DFT results

With r2SCAN meta-GGA, we obtain for FeWN₂ (P6₃/mmc, no. 194) a mean Bader basin volume (Fe) of 8.9 Å³, a mean Bader basin volume (W) of 10.5 Å³ and a mean Bader basin volume (N) of 9.9 Å³.
Calculations on MnFeRuGe (F-43m) with r2SCAN meta-GGA yield a mean Bader basin volume (Mn) of 10.1 Å³, a mean Bader basin volume (Fe) of 11.4 Å³, a mean Bader basin volume (Ru) of 16.2 Å³ and a mean Bader basin volume (Ge) of 13.4 Å³.
Calculations on La₆RhSe₅ (C2/m, no. 12) with r²SCAN+rVV10 yield a mean Bader basin volume (La) of 23.2 Å³, a mean Bader basin volume (Rh) of 33.6 Å³ and a mean Bader basin volume (Se) of 32.7 Å³.
Calculations on Na2SrCeTe4 (P2/m) with r²SCAN+rVV10 yield a mean Bader basin volume (Na) of 10.4 Å³, a mean Bader basin volume (Sr) of 20.0 Å³, a mean Bader basin volume (Ce) of 21.6 Å³ and a mean Bader basin volume (Te) of 51.3 Å³.
With r2SCAN meta-GGA, we obtain for Pd₄AgS (C2/c, no. 15) a mean Bader basin volume (Pd) of 16.5 Å³, a mean Bader basin volume (Ag) of 16.6 Å³ and a mean Bader basin volume (S) of 13.4 Å³.
With r²SCAN+U, we obtain for CaMn₃O₅ (P2₁/m, no. 11) a mean Bader basin volume (Ca) of 11.1 Å³, a mean Bader basin volume (Mn) of 8.6 Å³ and a mean Bader basin volume (O) of 12.4 Å³.
Calculations on Cs₂TeOF₄ (Cmcm, no. 63) with r2SCAN meta-GGA yield a mean Bader basin volume (Cs) of 35.2 Å³, a mean Bader basin volume (Te) of 19.1 Å³, a mean Bader basin volume (O) of 18.6 Å³ and a mean Bader basin volume (F) of 16.8 Å³.
With r2SCAN meta-GGA, we obtain for Ni3TeSe (P21/m) a mean Bader basin volume (Ni) of 11.6 Å³, a mean Bader basin volume (Te) of 25.1 Å³ and a mean Bader basin volume (Se) of 19.9 Å³.